Computed values

Q: What does SevenNet-0 (machine-learned potential) give for Mo1 Nb2 Ta1 W2 (Amm2)?
A: The shear modulus (Hill average) is 37.73 GPa, the Young's modulus (Hill average) is 107.1 GPa, the Poisson's ratio (Hill average) is 0.419, the longitudinal speed of sound in a polycrystal is 4.504 km/s, the transverse speed of sound in a polycrystal is 1.678 km/s and the elastic Debye temperature is 219.8 K.

Q: What does PBEsol give for Au substituting for Cu in ZrNiCuAl (F-43m) (1 in 8)?
A: The lattice constant a is 6.140 Å, the mean distance from the doped site to its 8 nearest neighbours is 2.725 Å and the change in volume per atom is 1.505 %.

Task: estimate the PBEsol result for Sr6AsP3 (Cm).
Answer: mean distance from P to its 8 nearest neighbours 3.189 Å and mean distance from As to its 8 nearest neighbours 3.214 Å

Task: estimate the HISS result for Ge2 Si3 Sn1(100) (I$\bar{4}$m2) (8.0 Å film, hydrogen-capped).
Answer: electron affinity 3.22 eV

Task: estimate the r2SCAN+SOC result for F1 P1 Rh1 Sr1 (P4/nmm).
Answer: density of states within about 0.4 eV of the Fermi level 0.425 states/eV per atom

Task: estimate the HSE06 result for copper at the magnesium position ($\mathrm{Cu_{Mg}}$) in Cr3 In1 Mg2 S8 (R$\bar{3}$m) (1 in 4) (remark: not the ground state).
Answer: theoretical widest gap near the Fermi level 1.495 eV, theoretical gap between filled and empty levels 0.000 eV, net spin moment of the cell 17 μB and largest spin moment on one atom 3.062 μB

Q: What does r2SCAN give for hafnium at the copper position ($\mathrm{Hf_{Cu}}$) in Cu2 La2 O5 (Pbam) (1 in 8) (remark: doubtful)?
A: The substitution energy is -6.51 eV.

Task: estimate the r2SCAN result for Nb1 O4 V1(010) (Cmm2) (10.0 Å film).
Answer: magnetic moment 0.33 μB/atom

Q: What does HSE06 give for Nb2CrMn3Ru6 (C2/m) (remark: doubtful: it includes the strain energy of another functional's geometry)?
A: The formation energy is -0.21 eV/atom.

Task: estimate the r2SCAN+rVV10 result for Cl1 I3 Mo1 O1 (Cm) (remark: doubtful: the cell and its end members may not have kept one structure).
Answer: energy of mixing from MoOCl4 and MoOI4 in the I4 structure 8.984 meV/atom

Task: estimate the HSE06 result for rock-salt GaTe (Fm-3m) (remark: doubtful).
Answer: density of states within about 0.4 eV of the Fermi level 0.434 states/eV per atom

Task: estimate the HSE06 result for a neutral vacancy on the nitrogen sublattice ($\mathrm{V_{N}}$) in C1 Hf1 N3 Zr3 (Pm$\bar{3}$m) (32-atom cell, from the pure elements) (remark: doubtful: it includes the strain energy of another functional's geometry).
Answer: formation energy 3.50 eV

Q: What does r2SCAN-L give for iridium at the germanium position ($\mathrm{Ir_{Ge}}$) in Ge3 Ti5 (P6$_3$/mcm) (1 in 12)?
A: The density of states within about 0.4 eV of the Fermi level is 0.815 states/eV per atom.

Q: What does rigid-ion Morse (force field) give for Ba3 O8 Sn2 Sr1 (Amm2)?
A: The transverse speed of sound in a polycrystal is 2.793 km/s and the elastic Debye temperature is 367.7 K.

Task: estimate the WC result for the (001) surface of Mg3RhGa2 (Immm) (7.7 Å film) (remark: doubtful: it includes the strain energy of another functional's geometry).
Answer: surface energy 0.87 J/m2

Q: What does WC give for the (100) surface of LaRh2Si2N (I4/mmm) (6.0 Å film)?
A: The theoretical band gap is 0.00 eV.

Q: What does HSE06 give for a neutral vacancy on the indium sublattice ($\mathrm{V_{In}}$) in Al1 In1 Mg6 (P4/mmm) (32-atom cell)?
A: The density of states within about 0.4 eV of the Fermi level is 0.342 states/eV per atom.

Q: What does PBEsol give for Cs4 H1 I1 Te1 (I4mm)?
A: The bulk modulus is 11 GPa.

Q: What does rSCAN give for Nb5 Tl1 (Cmmm)?
A: The density of states within about 0.4 eV of the Fermi level is 0.794 states/eV per atom.

Q: What does PET-OMat-S (machine-learned potential) give for Ge1 In1 Ni1 (F$\bar{4}$3m)?
A: The volume is 17.9 Å³/atom.

Q: What does PBEsol give for BaCu2Sb2Se6 (P-1) (remark: doubtful)?
A: The hole mass (harmonic mean over directions) is 0.958 m_e.

Task: estimate the r2SCAN+rVV10 result for Cd substituting for V in VTaO4 (I-4m2) (1 in 5).
Answer: substitution energy 3.24 eV

Task: estimate the mBEEF result for neutral nitrogen at an interstitial site ($\mathrm{N_{i}}$) in In1 Nb1 (I4/mmm) (24-atom cell, Nb-rich) (remark: doubtful: it includes the strain energy of another functional's geometry).
Answer: formation energy -0.73 eV

Q: What does PBEsol+D3(BJ) give for aluminum at the zinc position ($\mathrm{Al_{Zn}}$) (site 1 of 2) in Cd4 S1 Te5 Zn2 (P1) (1 in 6) (remark: doubtful: it includes the strain energy of another functional's geometry)?
A: The substitution energy is 0.61 eV.

Task: estimate the PBEsol result for Ce1 Cs2 I6(111) (Fm$\bar{3}$m) (13.6 Å film).
Answer: surface energy 0.05 J/m2

Task: estimate the r2SCAN result for Al2 As5 Ga4 P1 (R3).
Answer: lattice constant a 6.880 Å and lattice constant c 19.64 Å

Q: What does r2SCAN+D3(BJ) give for nitrogen at the sulfur position ($\mathrm{N_{S}}$) (site 1 of 5) in Pt1 S5 Se3 Sn3 (Pm) (1 in 10)?
A: The lattice constant a is 6.358 Å, the lattice constant b is 3.679 Å, the lattice constant c is 11.73 Å, the mean distance from the doped site to its 3 nearest neighbours is 2.226 Å and the change in volume per atom is -1.986 %.

Q: What does HSE06 give for CaZn2Sb2 (Amm2) (remark: doubtful: it includes the strain energy of another functional's geometry)?
A: The formation energy is -0.47 eV/atom.

Q: What does PBEsol give for Cu4 Hf1 Te6 Zr1 (Cm)?
A: The mean distance from Hf to its 9 nearest neighbours is 2.908 Å and the mean distance from Zr to its 9 nearest neighbours is 2.920 Å.

Task: estimate the PBEsol result for zinc at the indium position ($\mathrm{Zn_{In}}$) in Cr2 In1 Se4 (I4$_1$/amd) (1 in 4).
Answer: lattice constant a 7.567 Å, lattice constant c 10.71 Å, mean distance from the doped site to its 4 nearest neighbours 2.486 Å and change in volume per atom -2.591 %

Task: estimate the PBEsol result for a neutral vacancy on the bismuth sublattice ($\mathrm{V_{Bi}}$) in Bi1 In3 Te4 (I4/mmm) (32-atom cell).
Answer: density of states within about 0.4 eV of the Fermi level 0.465 states/eV per atom

Q: What does MACE-MPA-0 (machine-learned potential) give for As1 Ga1 In1 Sb1(11$\bar{2}$0) (P3m1) (4.3 Å film)?
A: The surface energy is 0.37 J/m2.